Computed values

MS-B86bl run on monoclinic La2CoAg (space group P2_1/m, no. 11) finished: average DOS within approximately ±0.2 eV of the Fermi level = 0.706 states/eV per atom
hybrid DFT (HSE06) run on orthorhombic MoPtPd (space group Imm2, no. 44), (010)-oriented surface, 9.8 Å film finished: average DOS within approximately ±0.2 eV of the Fermi level = 0.569 states/eV per atom
DFT (r2SCAN) run on monoclinic La2NiAgZn (space group P2_1/m, no. 11), (001)-oriented surface, 6.9 Å film finished: average DOS within approximately ±0.2 eV of the Fermi level = 0.830 states/eV per atom
r2SCAN+D3(BJ) run on HfTiPd4Al2 (space group P-6m2) finished: average DOS within approximately ±0.2 eV of the Fermi level = 0.600 states/eV per atom
DFT (LDA) run on orthorhombic Sc2Se (space group Pnma, no. 62), (100)-oriented surface, 3.6 Å film finished: average DOS within approximately ±0.2 eV of the Fermi level = 1.791 states/eV per atom
HISS run on trigonal PdNiAuIn2 (space group P3m1, no. 156), (11-20)-oriented surface, 8.8 Å film finished: average DOS within approximately ±0.2 eV of the Fermi level = 0.304 states/eV per atom
r2SCAN+SOC run on tetragonal Ru3RhAl4 (space group P4/mmm, no. 123), (110)-oriented surface, 6.3 Å film finished: average DOS within approximately ±0.2 eV of the Fermi level = 0.708 states/eV per atom
DFT-PBEsol run on monoclinic BaAsF (space group C2/m, no. 12) finished: average DOS within approximately ±0.2 eV of the Fermi level = 0.126 states/eV per atom
DFT (r2SCAN) run on KMnSb (space group P4/nmm), (100) surface, 9.1 Å film (remark: not the ground state) finished: average DOS within approximately ±0.2 eV of the Fermi level = 0.511 states/eV per atom, DOS spin polarization near E_F = -31.58 %, maximum local spin moment = 4.146 Bohr magnetons
DFT-PBEsol run on monoclinic Hf8C2N3 (space group C2/m, no. 12), (100)-oriented surface, 10.5 Å film finished: average DOS within approximately ±0.2 eV of the Fermi level = 0.582 states/eV per atom
r2SCAN+SOC run on tetragonal V2Ir3Al (space group P4/mmm, no. 123), (110)-oriented surface, 5.9 Å film finished: average DOS within approximately ±0.2 eV of the Fermi level = 0.919 states/eV per atom
BEEF-vdW run on monoclinic Mo2VSe6 (space group Cm, no. 8), nanosheet, 2 layers finished: average DOS within approximately ±0.2 eV of the Fermi level = 0.289 states/eV per atom, DOS spin polarization near E_F = -25.67 %, maximum local spin moment = 0.660 Bohr magnetons
DFT-PBEsol run on rhombohedral Pt2NiCu5 (space group R3m, no. 160), (11-20)-oriented surface, 3.9 Å film finished: average DOS within approximately ±0.2 eV of the Fermi level = 0.863 states/eV per atom, DOS spin polarization near E_F = -42.96 %, maximum local spin moment = 0.790 Bohr magnetons
SCAN+rVV10 run on trigonal PdAuSnBi (space group P3m1, no. 156), (11-20)-oriented surface, 6.4 Å film (remark: doubtful) finished: average DOS within approximately ±0.2 eV of the Fermi level = 0.643 states/eV per atom
DFT (LDA) run on monoclinic Sc2CoSiGe (space group C2/m, no. 12) finished: average DOS within approximately ±0.2 eV of the Fermi level = 0.648 states/eV per atom
optB88-vdW run on RuCu2Al6 (space group P-3m1), (11-20) surface, 8.1 Å film finished: average DOS within approximately ±0.2 eV of the Fermi level = 0.458 states/eV per atom
hybrid DFT (HSE06) run on Ti2NiAl3, slab cut parallel to the (10-10) plane, about 9 Å thick (on the ordered crystal's own axes), with Pt for the outermost Al finished: average DOS within approximately ±0.2 eV of the Fermi level = 0.319 states/eV per atom, DOS spin polarization near E_F = 5.78 %, maximum local spin moment = 1.056 Bohr magnetons
DFT-PBEsol run on rhombohedral CrTiSiN (space group R3m, no. 160), (11-20)-oriented surface, 7.2 Å film (remark: doubtful) finished: average DOS within approximately ±0.2 eV of the Fermi level = 0.707 states/eV per atom, DOS spin polarization near E_F = -2.08 %, maximum local spin moment = 0.886 Bohr magnetons
DFT-PBEsol run on rhombohedral NbCo2Ni (space group R-3m, no. 166), (0001)-oriented surface, 18.5 Å film finished: average DOS within approximately ±0.2 eV of the Fermi level = 0.872 states/eV per atom, DOS spin polarization near E_F = -39.32 %, maximum local spin moment = 0.860 Bohr magnetons
hybrid DFT (HSE06) run on tetragonal TaMoN (space group P4/nmm, no. 129), (110)-oriented surface, 4.3 Å film finished: average DOS within approximately ±0.2 eV of the Fermi level = 0.337 states/eV per atom
hybrid DFT (HSE06) run on orthorhombic WPt5 (space group Cmmm, no. 65), (010)-oriented surface, 5.9 Å film finished: average DOS within approximately ±0.2 eV of the Fermi level = 0.849 states/eV per atom
HISS run on Ba6Pd2Zn (space group P-31m), (11-20) surface, 3.9 Å film finished: average DOS within approximately ±0.2 eV of the Fermi level = 0.863 states/eV per atom
DFT (r2SCAN) run on monoclinic VMo2 (space group C2/m, no. 12), (001)-oriented surface, 4.4 Å film finished: average DOS within approximately ±0.2 eV of the Fermi level = 1.347 states/eV per atom
hybrid DFT (HSE06) run on Co5Pt4, slab cut parallel to the (110) plane, about 11 Å thick ({100} on the underlying cubic axes), with Cu for the outermost Co finished: average DOS within approximately ±0.2 eV of the Fermi level = 0.291 states/eV per atom, DOS spin polarization near E_F = -19.96 %, maximum local spin moment = 2.354 Bohr magnetons
rVV10+SOC run on NbAu2 (space group I4/mmm), (001) surface, 18.1 Å film finished: average DOS within approximately ±0.2 eV of the Fermi level = 0.781 states/eV per atom
SCAN+rVV10 run on trigonal V2Mo3Cr4 (space group P-3m1, no. 164), (10-10)-oriented surface, 14.5 Å film finished: average DOS within approximately ±0.2 eV of the Fermi level = 0.641 states/eV per atom
rev-vdW-DF2 run on CoCu (space group R-3m) finished: average DOS within approximately ±0.2 eV of the Fermi level = 0.669 states/eV per atom, ⟨v_F⟩ = 4.124 10⁵ m/s, DOS spin polarization near E_F = -51.47 %, maximum local spin moment = 1.551 Bohr magnetons
HSEsol run on orthorhombic ZrInSn (space group Cmcm, no. 63), (001)-oriented surface, 10.4 Å film (remark: doubtful) finished: average DOS within approximately ±0.2 eV of the Fermi level = 0.346 states/eV per atom
hybrid DFT (HSE06) run on TiRh3 (space group Pm-3m), (111) surface, 13.2 Å film finished: average DOS within approximately ±0.2 eV of the Fermi level = 0.642 states/eV per atom
hybrid DFT (HSE06) run on La2Ni3Si2, (001) film, about 12 Å thick (on the ordered crystal's own axes), with Pd for the outermost Ni finished: average DOS within approximately ±0.2 eV of the Fermi level = 0.446 states/eV per atom
HSE12s run on tetragonal Ca5Mg4Y (space group P4/mmm, no. 123), (101)-oriented surface, 7.6 Å film finished: average DOS within approximately ±0.2 eV of the Fermi level = 0.979 states/eV per atom
hybrid DFT (HSE06) run on tetragonal Ni7GaP2 (space group I4/mmm, no. 139), (100)-oriented surface, 7.2 Å film finished: average DOS within approximately ±0.2 eV of the Fermi level = 0.316 states/eV per atom